Q: What does r2SCAN give for BaSrSO (space group I-4m2) (remark: doubtful)?
A: The hole mass (harmonic mean over directions) is 0.758 m_e.

Task: estimate the r²SCAN-L result for Ba2SrCaSeS3 (space group Pm).
Answer: hole mass (harmonic mean over directions) 0.662 m_e